DFT results

Compound; Symmetry; Case; Method; Remark; Surface energy σ [J/m2]
AlIn2MnTi4(201) surface; P4/mmm, No. 123; -; r2SCAN meta-GGA; -; 1.7
Se4Ti3(21-30) surface; P63/m, No. 176; -; r2SCAN meta-GGA; -; 0.6
Fe9Si(001) surface; I41/a, No. 88; -; r2SCAN meta-GGA; -; 2.5
K4PbO4; P-1; (110) surface; r2SCAN meta-GGA; -; 0.4
OZr3(2-1-16) surface; R-3, No. 148; -; r2SCAN meta-GGA; -; 1.9
Hf2ZrNi9; P-3m1; (20-21) surface, no spin; DFT (PBEsol); -; 2.2
GeHgSe(11-1) surface; P21/m, No. 11; -; r2SCAN+rVV10; perhaps lowered by a distortion; 0.4
Al5Mn2(11-20) surface; P63/mmc, No. 194; -; r2SCAN meta-GGA; -; 1.5
Heusler Fe2SiV(110) surface; -; -; r2SCAN meta-GGA; -; 2.4
GaHfMn3Nb(20-21) surface; P63mc, No. 186; -; r2SCAN meta-GGA; -; 2.2
Co4GaGe3(2-1-13) surface; R3, No. 146; -; r2SCAN meta-GGA; -; 1.4
Mn3PdF8; P2; (100) surface; r2SCAN+U; -; 0.8
Fe2Mn(211) surface; Fd-3m, No. 227; -; r2SCAN meta-GGA; -; 2.1
C2Re2Sc(10-10) surface; P-3m1, No. 164; -; r2SCAN meta-GGA; -; 2.9
Al4Cr4NbV3(11-20) surface; P-3m1, No. 164; -; r2SCAN meta-GGA; -; 2.1
NaSrP; P-62m; (10-10) surface; r2SCAN meta-GGA; -; 0.8